Computed values

amorphous SiO2 with 4.1 OH per nm², reaction C3H9Si* + H2O → C3H10OSi + H* at a full inhibitor layer of (dimethylamino)trimethylsilane (bound by SiMe3(NMe2) + H* → SiC3H9* + C2H7N; 2.8 per nm²), 1.45 nm² cell, gas at 10 Pa | transition-state theory on ωB97M-V//r²SCAN+rVV10 (remark: r2SCAN+rVV10 missed its lab check on layers' densities and losses; one patch of a glass that a learned potential made; the loss may only thin the layer; the slab has a lower form) | log10(r_net / s⁻¹) per site at 150 °C, competing reactions neglected: -14.4 | log10(r_net / s⁻¹) per site at 250 °C, competing reactions neglected: -11.5 | log10(r_net / s⁻¹) per site at 350 °C, competing reactions neglected: -9.6 | log10(r_net / s⁻¹) per site at 450 °C, competing reactions neglected: -8.1